DFT results

[PBEsol] cubic SnTe2 (space group Pa-3, No. 205): a-axis lattice constant = 7.456 Å, density = 5.993 g/cm3, mean NN distance = 2.902 Å, shortest interatomic distance = 2.784 Å
[RPBE] marcasite FeTe2 (space group Pnnm) (remark: doubtful: it includes the strain energy of another functional's geometry): formation energy per atom = -0.09 eV atom⁻¹ [experiment: formation enthalpy = -17.3 kcal/mol (ε, 298 K)]
[LDA] monoclinic PdNiGeSi (space group P21/m, No. 11): DOS within ~0.2 eV of E_F = 0.363 states/eV per atom
[PBE] Pd2Au3, (100)-oriented film, slab thickness ca. 8 Å, Miller indices {211} in the underlying cubic lattice, Ag substitution at the outermost Pd positions: DOS within ~0.2 eV of E_F = 0.371 states/eV per atom